DFT results

Q: What does HSE06 hybrid DFT give for rhombohedral Sr2LaTaO6 (R-3, No. 148) (in the Ba2LaTaO6 lattice)?
A: The calculated band-gap energy is 5.12 eV.

Task: estimate the DFT (PBEsol) result for monoclinic Ti3Ni3PtSb4 (Cm, No. 8) (in the Ti3Ni3PtBi4 lattice).
Answer: calculated band-gap energy 0.45 eV

Task: estimate the HISS result for monoclinic MgGe2Sn2O5 (Cm, No. 8).
Answer: calculated band-gap energy 2.60 eV

Task: estimate the r2SCAN+D3(BJ) result for orthorhombic CBr2Se4 (Pna2_1, No. 33) (+1.5% axial strain in the [010] direction) (remark: doubtful: it relaxed to a cell whose proportions differ from the given one's by over 8%).
Answer: calculated band-gap energy 1.65 eV

Q: What does r2SCAN meta-GGA give for orthorhombic KRhGeS4 (Imma, No. 74)?
A: The calculated band-gap energy is 0.54 eV.

Q: What does r2SCAN+rVV10 give for tetragonal Y2Pt5P2 (P4/mmm, No. 123) (in the Y2Rh5P2 lattice)?
A: The calculated band-gap energy is 0.00 eV.

Task: estimate the HSE06 hybrid DFT result for rhombohedral NaRuS3 (R-3, No. 148).
Answer: calculated band-gap energy 0.00 eV

Task: estimate the DFT (PBEsol) result for rhombohedral KAu3S2 (R-3m, No. 166).
Answer: calculated band-gap energy 0.00 eV

Task: estimate the MN12-L result for cubic K4HF3 (Pm-3m, No. 221).
Answer: calculated band-gap energy 3.46 eV

Task: estimate the HSE12s result for orthorhombic In2SnGeGa2Se6 (Amm2, No. 38) ((001) in-plane biaxial strain of +2.25%).
Answer: calculated band-gap energy 0.00 eV

Q: What does PBEsol+DMFT give for V3Mn4Si (R-3m) (-2% uniaxial strain along [1-100])?
A: The calculated band-gap energy is 0.00 eV.

Q: What does DFT (PBEsol) give for hexagonal Na3Sc3Ga2N6 (P-6, No. 174) ((0001) in-plane biaxial strain of -0.8%)?
A: The calculated band-gap energy is 0.00 eV.

Q: What does BEEF-vdW give for trigonal Co2PtCu4Al3 (P3m1, No. 156)?
A: The calculated band-gap energy is 0.00 eV.

Task: estimate the PBEsol0 result for HP1-SiS2 (-1.2% axial strain in the [001] direction).
Answer: calculated band-gap energy 4.93 eV

Task: estimate the GW (G₀W₀@r2SCAN) result for trigonal W2CrSe4Te2 (P3m1, No. 156) (P = 2 GPa).
Answer: calculated band-gap energy 0.79 eV

Task: estimate the DSH result for monoclinic NaO2Br (C2/c, No. 15) (in the NaO2Cl lattice).
Answer: calculated band-gap energy 4.80 eV